DFT (LDA) gives BaPbMgF6 (space group Cmcm) (remark: doubtful: it includes the strain energy of another functional's geometry) an energy of mixing ΔE_mix (reference states: Ba2MgF6 and Pb2MgF6, both in space group I4/mmm) of -13.33 meV/atom.